DFT results

According to ensemble Monte Carlo (on r2SCAN's valleys corrected by HSE06), ordered InTe0.5Se0.5 [P-6m2] has an electron drift velocity at 20 kV/cm of 0.959 10⁷ cm/s.

At the DFT-r2SCAN level, G-phase Co16Ge7Zr6 shows a G-modulus of 102 GPa and a Young modulus of 256 GPa.

According to DFT-r2SCAN, the (010) surface of PdPtB [Fdd2] has a work function of 5.40 eV.

At the DFT-r2SCAN level, IrTaTi4 [C2/m] shows a net magnetic moment μ of 0.00 μB per atom.

According to DFT-r2SCAN, Sc2Ir [Fd-3m] has a heat of formation of -0.81 eV per atom.

According to DFT-r2SCAN, the (11-2) O9TlV3 surface [C2/c] (remark: may be polar) has a γ_surf of 0.60 J m⁻².

According to DFT-r2SCAN, ZrRu3B [Pm-3m] has a net magnetic moment μ of 0.00 μB per atom.

According to DFT-r2SCAN, Cu2Ge2Y [I4/mmm] has a heat of formation of -0.55 eV per atom.

According to DFT-r2SCAN, 1T-Se2Ti has a Fermi velocity (RMS average) of 3.83 10⁵ m/s, a plasma frequency along the a axis of 2.33 eV, a b-axis plasma energy ħω_p of 2.33 eV, a c-axis plasma frequency of 1.13 eV and a r2SCAN Drude plasma frequency averaged in the layer plane of 2.33 eV.

At the DFT-r2SCAN level, S4Sc6Zn [C2/m] (spin-orbit: if heavy) shows a logarithmic average phonon frequency ω_log of 20.6 meV and a product λ⟨ω²⟩ of EPC constant and mean square phonon frequency in r2SCAN, with any SOC correction of 176 meV².

At the DFT-HSE06 level, BiCa4I5 [C2/m] shows an average volume per atom of 40.2 Å³/atom.

According to r2SCAN+rVV10, Hf3OZn [Cmcm] has a B0 of 165 GPa.

At the DFT-r2SCAN level, La2ZnFeO6 [C2/m] shows a B0 of 154 GPa.

According to r2SCAN+U, Ge3Ni2O8 [C2/m] has an average volume per atom of 10.2 Å³/atom.

According to r2SCAN+rVV10, Cd2CuGaTe4 [I-4] has an average volume per atom of 30.6 Å³/atom.

At the AMSET without the carriers' screening of phonons (r2SCAN's bands fitted to HSE06's, with spin-orbit coupling) level, Al2Ge2O7 [C2/c] shows a ratio of POP to total scattering rate for electrons in the pristine crystal at T = 900 K of 99 %, a thermoelectric power factor (PF) anisotropy ratio, best/worst axis, with electron doping optimised for the best axis (AMSET, T = 900 K) of 1.2, an AMSET power factor at 900 K and optimal electron doping along the most favourable axis of 2.4 μW/(cm K²), an electrical conductivity at an electron concentration of 10¹⁹ cm⁻³ and 900 K (AMSET) of 13 S/cm and an AMSET-calculated mobility at 900 K for an electron concentration of 10¹⁹ cm⁻³ of 8 cm²/(V s).

According to DFT-r2SCAN, the (110) Al9Ir3Pr2 surface [Cmcm] has a work function of 4.29 eV.

According to r2SCAN+U, Cu(IO3)2 [P21] has a computed VBM–CBM gap of 2.26 eV.

At the DFT-r2SCAN level, defect chalcopyrite ZnGa2Te4 [I-4] (remark: without LO-TO splitting) shows a top zone-centre optical mode of 213 cm-1.

According to r2SCAN+U, CuNiO12V4 [C2] has a G-modulus of 34 GPa and a Young modulus of 89 GPa.

At the DFT-r2SCAN level, the (130) CGeHf3 surface [Cmcm] shows a γ_surf of 1.82 J m⁻².

At the DFT-r2SCAN level, HfLa2Pd9 [P4/mmm] shows a ρ of 11.12 g/cm^3, a signed distance to the hull of all other phases (positive above) of 6 meV atom⁻¹, an E_coh per atom of 5.10 eV per atom and a density of states at the Fermi energy of 0.22 per eV per atom.

According to r2SCANh, CdN2W [P63mc] has a ρ of 11.36 g/cm^3 and a signed distance to the hull of all other phases (positive above) of 166 meV atom⁻¹.

According to derived from Eliashberg theory (on r2SCAN's linear response, with PBEsol's spin-orbit correction), CaSnAs [P4/nmm] has a depairing critical current density in the clean limit of 1.82 MA/cm².